First-principles data

isolated Mo adatom on Mo(110) with 0.25 ML of Co substituted into the surface layer
functional: RPBE
remark: not checked against measurements; the added element's arrangement is assumed
hopping diffusion barrier in the easiest direction: 0.893 eV
barrier for exchange with a surface atom: 1.020 eV

single ruthenium adatom on W(110) whose surface layer is a quarter Au
functional: DFT-PBEsol
remark: not checked against measurements; the adatom is metastable, as it's lower once it enters or rearranges the surface; the added element's arrangement is assumed
hopping diffusion barrier in the easiest direction: 1.741 eV
barrier for exchange with a surface atom: 0.899 eV

a single Cu adatom on Ta(110) with Sn in a quarter of its top layer
functional: DFT-PBEsol
remark: not checked against measurements; the added element's arrangement is assumed
hopping diffusion barrier in the easiest direction: 0.767 eV
barrier for exchange with a surface atom: 1.093 eV

a single Co adatom on Co(0001) with Ni in a quarter of its top layer
functional: r2SCAN+rVV10
remark: not checked against measurements; the added element's arrangement is assumed
hopping diffusion barrier in the easiest direction: 0.152 eV

single Rh atom adsorbed on Si(111) with a monolayer of F (one atop each top-layer Si atom)
functional: rev-vdW-DF2
remark: the same calculation in r2SCAN+rVV10 missed its lab check on barriers; it lies within the top layers, so is no ordinary adatom; an idealized termination
hopping diffusion barrier in the easiest direction: 1.602 eV

single Mo adatom on Cu(100) with both in-plane lattice constants reduced by 1.5%
functional: DFT-PBEsol
remark: not checked against measurements
hopping diffusion barrier in the easiest direction: 0.541 eV

lone ruthenium adatom on otherwise adsorbate-free β-Si3N4(0001)
functional: r2SCAN+rVV10
remark: this method missed its lab check on barriers; a lower route may have been missed; assumes that the spin changes freely along the path; the surface is metastable, as it has a lower form
hopping diffusion barrier in the easiest direction: 2.339 eV

a single Ru adatom on bare TiN(100)
functional: RPBE
remark: the same calculation in r2SCAN+rVV10 missed its lab check on barriers; the program warned about an electronic state
hopping diffusion barrier in the easiest direction: 0.391 eV

single Rh adatom on a pseudomorphic Rh overlayer one atomic layer thick on Ru(0001)
functional: RPBE
remark: not checked against measurements; the added element's arrangement is assumed
hopping diffusion barrier in the easiest direction: 0.152 eV

Rh adatom on Rh(111), 3% biaxial tension
functional: DFT-PBEsol
remark: not checked against measurements; functionals disagree on its spin
hopping diffusion barrier in the easiest direction: 0.342 eV

Al adatom on Ni(111)
functional: r2SCAN+rVV10
remark: this method missed its lab check on barriers
hopping diffusion barrier in the easiest direction: 0.083 eV

isolated Ir adatom on Ir(111) with 0.25 ML of Cr substituted into the surface layer
functional: RPBE
remark: not checked against measurements; the program warned about an electronic state; the added element's arrangement is assumed
hopping diffusion barrier in the easiest direction: 0.464 eV

a single Pt adatom on bare GaN(10-10)
functional: rev-vdW-DF2
remark: the same calculation in r2SCAN+rVV10 missed its lab check on barriers
hopping diffusion barrier in the easiest direction: 0.894 eV
hopping diffusion barrier in the second easiest direction: 1.386 eV